With optB88-vdW//rev-vdW-DF2, we obtain for CH2CCHCCH2* + O* -> CH2CCHCCH* + OH* on Mo (111) (remark: the same calculation in rev-vdW-DF2 missed its lab check) a ΔE‡ from the separately adsorbed reactants of 1.29 eV.

Calculations on CH3NC(CH3)NCH* + O* -> CH3NC(CH3)NC* + OH* on Ru (10-15) with RPBE//rev-vdW-DF2 yield a ΔE‡ from the separately adsorbed reactants of 1.12 eV.